Formula, Space group, Case, Method, Remark, Result
Hf3Sb2W3, No. 155, -, PBEsol, -, "near-Fermi-level density of states (DOS, window half-width ≈ 0.4 eV) 0.564 states/eV per atom"
famatinite Cu3SbS4, I-42m, "Sn substituting for Sb, 1 in 4", r2SCAN, -, "near-Fermi-level density of states (DOS, window half-width ≈ 0.4 eV) 0.308 states/eV per atom"
C15 HfW2, Fd-3m, -, optB86b-vdW, -, "near-Fermi-level density of states (DOS, window half-width ≈ 0.4 eV) 0.451 states/eV per atom"
Co2LiO4, No. 10, "neutral cobalt vacancy (V_Co) (site 1 of 2), 28-atom cell", PBE, -, "near-Fermi-level density of states (DOS, window half-width ≈ 0.4 eV) 0.514 states/eV per atom; spin polarisation of the electronic states near the Fermi level -64.75 %; net spin magnetic moment per cell 6.999 Bohr magnetons; maximum local spin moment 0.683 Bohr magnetons"
HfN2Nb, No. 156, "neutral hafnium vacancy (V_Hf), 36-atom cell", LDA, -, "near-Fermi-level density of states (DOS, window half-width ≈ 0.4 eV) 0.289 states/eV per atom"
NbSi4TaTi2, No. 47, "aluminum-on-silicon substitution (Al_Si) (site 2 of 2), 1 in 16", r2SCAN, -, "near-Fermi-level density of states (DOS, window half-width ≈ 0.4 eV) 0.467 states/eV per atom"
HfN4NbTi2, No. 25, "neutral niobium vacancy (V_Nb), 32-atom cell", PBE, -, "near-Fermi-level density of states (DOS, window half-width ≈ 0.4 eV) 0.385 states/eV per atom"
InAlNSb, P3m1, "neutral Sb-on-Al antisite, 36-atom cell", PBE, -, "near-Fermi-level density of states (DOS, window half-width ≈ 0.4 eV) 0.261 states/eV per atom"
YAl2Ge2, P-3m1, "Si substituting for Ge, 1 in 12", r2SCAN, -, "near-Fermi-level density of states (DOS, window half-width ≈ 0.4 eV) 0.296 states/eV per atom"
AsCdPd5, No. 123, "neutral cadmium interstitial (Cd_i), 28-atom cell", PBEsol, -, "near-Fermi-level density of states (DOS, window half-width ≈ 0.4 eV) 0.301 states/eV per atom"
titanium monoxide, No. 221, -, PBE, -, "near-Fermi-level density of states (DOS, window half-width ≈ 0.4 eV) 0.695 states/eV per atom"
Ag2AlO4V, No. 164, -, PBE, -, "near-Fermi-level density of states (DOS, window half-width ≈ 0.4 eV) 0.300 states/eV per atom; spin polarisation of the electronic states near the Fermi level 70.59 %; maximum local spin moment 1.637 Bohr magnetons"
Nb3S8Ta, No. 65, -, WC, -, "near-Fermi-level density of states (DOS, window half-width ≈ 0.4 eV) 0.526 states/eV per atom"
Ag2Au, No. 8, -, LDA, -, "near-Fermi-level density of states (DOS, window half-width ≈ 0.4 eV) 0.252 states/eV per atom"
2H-lanthanum dibromide, No. 194, "scandium-on-lanthanum substitution (Sc_La), 1 in 8", PBE+D3(BJ), doubtful, "near-Fermi-level density of states (DOS, window half-width ≈ 0.4 eV) 0.851 states/eV per atom"
NbS4Se4W3, No. 6, "neutral selenium vacancy (V_Se) (site 1 of 4), 24-atom cell", PBE+D3(BJ), doubtful, "near-Fermi-level density of states (DOS, window half-width ≈ 0.4 eV) 0.288 states/eV per atom"
Hf2N4NbTi, No. 31, "sodium-on-hafnium substitution (Na_Hf) (site 2 of 2), 25% Na", PBE, -, "near-Fermi-level density of states (DOS, window half-width ≈ 0.4 eV) 0.277 states/eV per atom"
Os2Sc, No. 194, -, LDA, -, "near-Fermi-level density of states (DOS, window half-width ≈ 0.4 eV) 0.907 states/eV per atom"
NbO4Ti, No. 7, -, PBEsol, -, "near-Fermi-level density of states (DOS, window half-width ≈ 0.4 eV) 0.511 states/eV per atom"
Zr3CN, R-3, "neutral C-on-N antisite, 30-atom cell", r2SCAN, -, "near-Fermi-level density of states (DOS, window half-width ≈ 0.4 eV) 0.587 states/eV per atom"
CaCuP, No. 194, "neutral calcium vacancy (V_Ca), 24-atom cell", r2SCAN, -, "near-Fermi-level density of states (DOS, window half-width ≈ 0.4 eV) 0.201 states/eV per atom"
NiCuAl4, P3m1, -, LDA, -, "near-Fermi-level density of states (DOS, window half-width ≈ 0.4 eV) 0.378 states/eV per atom"
Hf8C5, R-3m, "Zr substituting for Hf (3-fold site), 12.5% Zr", optB88-vdW, -, "near-Fermi-level density of states (DOS, window half-width ≈ 0.4 eV) 0.423 states/eV per atom"
Al3Mg, No. 194, -, LDA, -, "near-Fermi-level density of states (DOS, window half-width ≈ 0.4 eV) 0.389 states/eV per atom; ΔH_mix from the P63/mmc end members Mg and Al -5.947 meV per atom"